Calculated properties

With HSE06 hybrid DFT, we obtain for a V_Hf (q = 0) center (site 3 of 3) in C5Hf6 [R-3m, #166] (33-atom cell) an electronic DOS in a window of about ±0.4 eV centered on the Fermi energy of 0.264 states/eV per atom.

With r2SCAN meta-GGA, we obtain for Mg4In4Ga [Cm] an electronic DOS in a window of about ±0.4 eV centered on the Fermi energy of 0.384 states/eV per atom.

Calculations on a Mg_Zn center in Ba2CoNZn [P4/mmm, #123] (1 in 6) with HSE06 hybrid DFT yield an electronic DOS in a window of about ±0.4 eV centered on the Fermi energy of 0.498 states/eV per atom.

Calculations on a Cu_Ni center (next to 12 Ni) in CoNi7 [Fm-3m, #225] (1 in 28) with DFT-LDA yield an electronic DOS in a window of about ±0.4 eV centered on the Fermi energy of 1.406 states/eV per atom, a degree of spin polarisation around E_F of -63.62 %, a net spin magnetic moment per cell of 23.15 Bohr magnetons and a largest atomic spin magnetic moment of 1.649 Bohr magnetons.

With DFT (PBEsol), we obtain for a Ti_Cr center in CrNiP2Sr [I-4m2, #119] (1 in 5) an electronic DOS in a window of about ±0.4 eV centered on the Fermi energy of 0.569 states/eV per atom, a degree of spin polarisation around E_F of -9.24 %, a net spin magnetic moment per cell of 4.401 Bohr magnetons and a largest atomic spin magnetic moment of 1.003 Bohr magnetons.

With HSE06 hybrid DFT, we obtain for a V_Hf (q = 0) center in As2BaHf [P6_3/mmc, #194] (32-atom cell) an electronic DOS in a window of about ±0.4 eV centered on the Fermi energy of 0.253 states/eV per atom.

With DFT-LDA, we obtain for a V_Au (q = 0) center (site 4 of 5) in AgAlAu14 [P4/mmm, #123] (32-atom cell) an electronic DOS in a window of about ±0.4 eV centered on the Fermi energy of 0.308 states/eV per atom.

With DFT-LDA, we obtain for a neutral Ni vacancy in Mo7Ni [Im-3m] (32-atom cell) (remark: doubtful: the average over energy may be far from the value at the Fermi level itself, and can even change the other way) an electronic DOS in a window of about ±0.4 eV centered on the Fermi energy of 0.876 states/eV per atom.

With r2SCAN meta-GGA, we obtain for a Zn_Si center in full-Heusler Co2FeSi (1 in 8) an electronic DOS in a window of about ±0.4 eV centered on the Fermi energy of 0.199 states/eV per atom, a degree of spin polarisation around E_F of 51.72 %, a net spin magnetic moment per cell of 46 Bohr magnetons and a largest atomic spin magnetic moment of 3.089 Bohr magnetons.

Calculations on a V_Y (q = 0) center in CuScY [P31m, #157] (27-atom cell) with DFT (PBEsol) yield an electronic DOS in a window of about ±0.4 eV centered on the Fermi energy of 0.985 states/eV per atom.

With revTPSS, we obtain for a neutral As interstitial in ZrIrAs [Imm2] (24-atom cell) an electronic DOS in a window of about ±0.4 eV centered on the Fermi energy of 0.409 states/eV per atom.

With r²SCAN+rVV10, we obtain for a Cl_O center (site 3 of 3) in LaO2 [P-1, #2] (1 in 18) an electronic DOS in a window of about ±0.4 eV centered on the Fermi energy of 0.646 states/eV per atom.

Calculations on Cu substituting for Co in TiIrCo4 [F-43m] (1 in 16) with AM05 yield an electronic DOS in a window of about ±0.4 eV centered on the Fermi energy of 1.270 states/eV per atom, a degree of spin polarisation around E_F of -52.80 %, a net spin magnetic moment per cell of 21.93 Bohr magnetons and a largest atomic spin magnetic moment of 1.496 Bohr magnetons.

With HSE06 hybrid DFT, we obtain for a Li_Cu center in CaCuY2 [P4/mmm, #123] (1 in 8) an electronic DOS in a window of about ±0.4 eV centered on the Fermi energy of 0.791 states/eV per atom.

With WC, we obtain for Hf4Zr3C2N5 [I4mm] an electronic DOS in a window of about ±0.4 eV centered on the Fermi energy of 0.270 states/eV per atom.

Calculations on a B_N center (4-fold site) in N5Nb4 [I4/m, #87] (1 in 20) with DFT (PBEsol) yield an electronic DOS in a window of about ±0.4 eV centered on the Fermi energy of 0.266 states/eV per atom.